Calculated properties

FePdNi (100) (No. 107), 5.2 Å film by PBEsol -> mean nearest-neighbour distance 2.415 Å, film thickness measured between the outermost atomic centers 3.742 Å, shortest nearest-neighbor distance 2.327 Å
Zr2CoS4 (010) (No. 8), 8.9 Å film by r²SCAN -> magnetization M 0.20 μB per atom